We ran optB88-vdW//r2SCAN+rVV10 on the reaction Mo(MeCp)(CO)2(NO) → O* + C8H7MoNO2* (Mo(MeCp)(CO)2(NO) = dicarbonyl(methylcyclopentadienyl)(nitrosyl)molybdenum) at a full inhibitor layer of bis(dimethylamino)dimethylsilane (bound by SiMe2(NMe2)2 → SiC4H12N* + C2H6N*; 1.3 per nm²) on clean (110) facet of W (simulation cell cross-section 1.48 nm²) (remark: not checked against measurements; an unconfirmed saddle; the inhibitors move aside, over an unknown barrier) and found that its transition-state energy referenced to the reactants at infinite separation is -0.63 eV.